Computed values

pristine Ru(0001), C atom (in C2H6N; bonded to 3 H and N; one of 2 alike) of the adsorbed product of the step SiMe3(NMe2) → SiMe3* + NMe2*, areal coverage of 0.99 per square nanometer by r2SCAN on r2SCAN+rVV10 geometries (remark: the product may have lower forms) -> ground-state Bader charge of C 0.32 e, atoms-in-molecules (AIM) charge on C with the core vacancy present and its charge counted -0.77 e, adsorbate Bader electron gain in the core-hole state (overstates charge transfer) 0.59, max–min spread in initial-state C 1s chemical shifts among like atoms 0.12 eV
α-cristobalite SiO2(101) with OSiMe3 and OH coverages of 2.4 and 2.4 nm⁻², C atom (bonded to 3 H and Al; one of 2 alike) of intact adsorbed AlMe2Cl, areal coverage of 0.61 per square nanometer by r2SCAN on r2SCAN+rVV10 geometries (remark: one of several forms of this termination) -> ground-state Bader charge of C -0.74 e, atoms-in-molecules (AIM) charge on C with the core vacancy present and its charge counted -1.39 e, adsorbate Bader electron gain in the core-hole state (overstates charge transfer) 0.09, max–min spread in initial-state C 1s chemical shifts among like atoms 0.18 eV
amorphous HfO2 surface with F at an areal density of 6.7 atoms/nm², C atom (bonded to 3 H and N; one of 2 alike) of intact adsorbed SiMe3(NMe2), areal coverage of 0.84 per square nanometer by r2SCAN on r2SCAN+rVV10 geometries (remark: one small patch, and a learned potential made the glass; the surface is metastable, as it has a lower form) -> ground-state Bader charge of C 0.23 e, atoms-in-molecules (AIM) charge on C with the core vacancy present and its charge counted -0.78 e, adsorbate Bader electron gain in the core-hole state (overstates charge transfer) 0.10, max–min spread in initial-state C 1s chemical shifts among like atoms 0.20 eV
Mo(110), with half a layer of O in threefold hollows (2×1), C atom (bonded to 2 H, O and C) of intact adsorbed BuOH, coverage 0.89 per nm² by r2SCAN on r2SCAN+rVV10 geometries -> ground-state Bader charge of C 0.35 e, atoms-in-molecules (AIM) charge on C with the core vacancy present and its charge counted -0.67 e, adsorbate Bader electron gain in the core-hole state (overstates charge transfer) 0.39